DFT results

According to r2SCAN+rVV10, the Nb6C5(11-1)/tantalum iridium telluride (001) interface has a work of separation of 1.37 J/m², a shortest distance across of 2.72 Å and a contact potential of -0.926 eV. At the r2SCAN+rVV10 level, Pm-3m YPd3(110) on Fd-3m ZnAl2O4(110) (remark: this method failed a lab check: work of separation) shows a work of separation of 2.02 J/m². At the r2SCAN+rVV10 level, the diplatinum silicide (101)/niobium(110) interface, coincidence cell 2 shows a work of separation of 3.85 J/m², a shortest distance across of 2.56 Å and a contact potential of 0.361 eV. According to r2SCAN+rVV10, the Nb3Pt(110)/potassium zinc fluoride (110) interface (remark: this method failed a lab check: work of separation) has a work of separation of 1.95 J/m². At the r2SCAN+rVV10 level, the thorium monotelluride (110)/CdZnTe2(100) [zincblende (110)] interface (remark: this method failed a lab check: work of separation) shows a work of separation of 0.990 J/m². According to r2SCAN+rVV10, 4H SiC(11-20) on Cmc21 Zn2PN3(100) has a work of separation of 3.68 J/m², a shortest distance across of 1.83 Å and an interface dipole of 1.99 eV. According to r2SCAN+rVV10, the Hf3Al3C5(0001)/platinum(111) interface has a work of separation of 4.98 J/m², a shortest distance across of 2.37 Å and a contact potential of -1.87 eV. At the r2SCAN+rVV10 level, the lithium(110)/titanium monoxide (20-1) interface shows a work of separation of 1.54 J/m², a shortest distance across of 1.85 Å and a contact potential of 0.680 eV. At the r2SCAN+rVV10 level, the Cu6Sn5(100)/YPt3(110) interface shows a work of separation of 3.41 J/m², a shortest distance across of 2.55 Å and a contact potential of -0.300 eV. According to r2SCAN+rVV10, the strontium stannate (010)/lithium hydride (100) interface has a work of separation of 1.52 J/m², a shortest distance across of 1.93 Å and an interface dipole of 0.716 eV. According to r2SCAN+rVV10, Pm-3m ZrRh3(100) on P4/mmm FePd(001) has a work of separation of 5.76 J/m², a shortest distance across of 2.57 Å and a contact potential of 0.409 eV. According to r2SCAN+rVV10, the aluminum nitride (11-20)/t-ZrO2(100) interface has a work of separation of 1.85 J/m², a shortest distance across of 1.79 Å and an interface dipole of 1.39 eV. At the r2SCAN+rVV10 level, the aluminum antimonide (110)/Ba4Ta2O9(0001) interface shows a work of separation of 0.619 J/m², a shortest distance across of 1.76 Å and an interface dipole of 2.74 eV. According to r2SCAN+rVV10, the molybdenum(111)/BaMg2As2(0001) interface (remark: this method failed a lab check: work of separation) has a work of separation of 2.61 J/m². According to r2SCAN+rVV10, the Bi2TeO6(010)/rubidium trisulfide (010) interface has a work of separation of 0.784 J/m², a shortest distance across of 2.69 Å and an interface dipole of 2.40 eV. At the r2SCAN+rVV10 level, a nickel(001)/strontium stannate (001) (orthorhombic perovskite type) stack (remark: this method failed a lab check: a work of adhesion's change between two substrates) shows a work of separation of 2.24 J/m², a work of adhesion (at most twice the metal's surface energy) of 2.24 J/m² and a contact angle of 103 degrees. According to r2SCAN+rVV10, the IrGe(011)/palladium(111) interface has a work of separation of 3.26 J/m², a shortest distance across of 2.30 Å and a contact potential of -0.545 eV. At the r2SCAN+rVV10 level, Fm-3m Pt(100) on Pnma BaCO3(101) (remark: this method failed a lab check: work of separation) shows a work of separation of 0.750 J/m². According to r2SCAN+rVV10, Fm-3m TiN(100) on R-3m KNdS2(10-14) (remark: this method failed a lab check: work of separation) has a work of separation of 0.584 J/m². According to r2SCAN+rVV10, the hafnium diboride (0001)/titanium disilicide (001) (Fddd) interface has a work of separation of 4.33 J/m², a shortest distance across of 2.61 Å and a contact potential of 1.11 eV. At the r2SCAN+rVV10 level, the PtCoO2(01-12)/body-centered cubic tungsten(110) interface shows a work of separation of 3.98 J/m², a shortest distance across of 2.00 Å and a contact potential of -0.0342 eV. According to r2SCAN+rVV10, the tin(101)/hafnium silicate (100) interface (remark: this method failed a lab check: work of separation) has a work of separation of 0.678 J/m². According to r2SCAN+rVV10, a titanium nitride (001)/thorium dioxide (111) (fluorite type) stack (remark: this method failed a lab check: a work of adhesion's change between two substrates) has a work of separation of 0.780 J/m², a work of adhesion (at most twice the metal's surface energy) of 0.782 J/m² and a contact angle of 124 degrees. According to r2SCAN+rVV10, the indium fluoride (0001)/hexagonal molybdenum ditelluride (0001) interface has a work of separation of 0.0730 J/m², a shortest distance across of 2.86 Å and an interface dipole of 1.39 eV. At the r2SCAN+rVV10 level, a rhodium(111)/SrO-terminated strontium titanate (001) (cubic perovskite type) stack (remark: this method failed a lab check: a work of adhesion's change between two substrates) shows a work of separation of 1.03 J/m², a work of adhesion (at most twice the metal's surface energy) of 1.03 J/m² and a contact angle of 128 degrees. According to r2SCAN+rVV10, F-43m BAs(110) on P42/mnm MgSb2O6(101) has a work of separation of 1.83 J/m², a shortest distance across of 1.34 Å and an interface dipole of -0.835 eV. At the r2SCAN+rVV10 level, the distrontium silicide (001)/AlInN2(010) [wurtzite (10-10)] interface, coincidence cell 2 shows a work of separation of 1.75 J/m², a shortest distance across of 2.38 Å and an interface dipole of -1.60 eV. According to r2SCAN+rVV10, P-3m1 MgO2H2(0001) on Pn-3m Cu2O(111) has a work of separation of 0.700 J/m², a shortest distance across of 1.80 Å and an interface dipole of -3.29 eV. At the r2SCAN+rVV10 level, the gold(110)/Sr2SnS4(100) interface, coincidence cell 2 (remark: this method failed a lab check: work of separation) shows a work of separation of 0.794 J/m². According to r2SCAN+rVV10, the hexagonal yttrium disilicide (11-20)/CdZnTe2(100) [zincblende (110)] interface, coincidence cell 3 (remark: this method failed a lab check: work of separation) has a work of separation of 0.454 J/m². At the r2SCAN+rVV10 level, the copper(100)/potassium sulfide (110) interface, coincidence cell 3 (remark: this method failed a lab check: work of separation) shows a work of separation of 0.821 J/m². According to r2SCAN+rVV10, Pm-3m LaSn3(111) on P63mc ZnO(0001)A (remark: this method failed a lab check: work of separation) has a work of separation of 2.54 J/m².